{"formula": "ZnCd₂Al₃Bi₃S₃", "sg": "Cm", "xc": "DFT-r2SCAN", "lowest ω_opt(Γ) (< 0 if imaginary) [1/cm]": 41.74}
{"formula": "B2 cadmium oxide", "xc": "RPA@r2SCAN", "energy relative to wurtzite [meV atom⁻¹]": 347.0}
{"formula": "TlInSeI₆", "sg": "I-4", "xc": "DFT-PBEsol", "remark": "without LO-TO splitting", "highest-frequency Γ mode without LO–TO splitting [1/cm]": 179}
{"formula": "CoPdAg₂In", "sg": "P3m1", "xc": "DFT (LDA)", "DOS near E_F (about ±0.2 eV) [states/eV per atom]": 1.328, "spin polarisation of the electronic states near the Fermi level [%]": -70.55, "max. atomic spin moment m_s [μ_B]": 1.692}